Within MACE-MPA-0 (machine-learned potential), Ti substituting for Hf in HfMoCN (space group P3m1) (1 in 9) is found to have an energy of substitution of -0.06 eV. A free-standing 2D crystal of TlGaS2 (space group #156) (1L) was studied in PET-MAD-S 1.6+D3(BJ) (machine-learned potential), where its cleavage energy E_cl equals 0.35 J/m^2. Within SevenNet-0 (machine-learned potential), RuIr2NiAl4 (space group R-3m) is found to have a ΔH_f of -0.86 eV per atom. A free-standing 2D crystal of TiSnPtSe6 (space group #8) (1L) was studied in DFT-LDA, where its ionization potential equals 5.48 eV.